Calculated properties

HSE06 predicts that tetragonal TaScSr2O6 (P4/mmm, no. 123) has a calculated smallest direct gap of 2.823 eV.

LDA gives orthorhombic Ga2BaSe4 (Cccm, no. 66) ((010) in-plane biaxial strain of +0.75%) an electron effective mass of 0.38 electron masses.

PBEsol predicts that monoclinic Au2AgK2FrAs2 (C2/m, no. 12) has a lowest optical phonon at the zone centre (negative if imaginary) of 42.41 cm⁻¹, an onset of strong absorption (10 per μm) of 1.515 eV, a reflectance at 589 nm of 40.66 %, a refractive index at 589 nm of 3.714, an extinction coefficient at 589 nm of 1.678 and a refractive index at 193 nm of 1.435.

r2SCAN predicts that rhombohedral ZnPb3Se2Te2 (R-3m, no. 166) has a lattice constant a of 4.327 Å, a lattice constant c of 42.99 Å, a density of 7.860 g/cm³ and a mean distance to the nearest neighbour of 3.035 Å.